crystal & case & functional & remark & result \\
\hline
amorphous Zn2SiO4 & reaction Zn-O + H2 → Zn-H + H-O of one molecule with one Zn-O bond, at one 1.94 Å bond picked as typical, with the attacked Zn bonded to 4 O, and the leaving O to 1 Si and 2 Zn at angles of 101° and 134° to the bond & PBE0-D3(BJ) on r²SCAN+rVV10 geometries & barely checked against measurements; a learned potential made the glass; other bonds change too; probably about 0.2 eV too low, to judge by coupled cluster on molecules; the search is unsure in glasses with a metal; reducing the cations instead may be far more favourable & transition-state energy (relative to the free gas and the empty glass) 1.68 eV; activation barrier (from the molecule's lowest state beside the bond) 1.29 eV \\
amorphous Al3O3N network & reaction Al-O + NH3 → Al-NH2 + H-O of one molecule with one Al-O bond, at one 1.86 Å bond picked as typical, with the attacked Al bonded to 5 O and 1 N, and the leaving O to 3 Al at angles of 129° and 140° to the bond & r²SCAN on r²SCAN+rVV10 geometries & barely checked against measurements; a learned potential made the glass; other bonds change too; probably about 0.2 eV too low, to judge by coupled cluster on molecules; the search is unsure in glasses with a metal; includes a lasting rearrangement of the glass & transition-state energy (relative to the free gas and the empty glass) 3.73 eV \\